{"compound": "samarium/zinc sulfide (110) metal-semiconductor junction", "method": "DFT-r2SCAN", "interfacial energy [J m⁻²]": -3.90}
{"compound": "calcium monosilicide/InGaP2 (001) metal-semiconductor junction", "method": "DFT-r2SCAN", "interfacial energy [J m⁻²]": -0.45}
{"compound": "PtSi on GaP(110)", "method": "DFT-r2SCAN", "interfacial energy [J m⁻²]": 0.71}
{"compound": "CuAl/silicon (001) metal-semiconductor junction", "method": "DFT-r2SCAN", "interfacial energy [J m⁻²]": 1.18}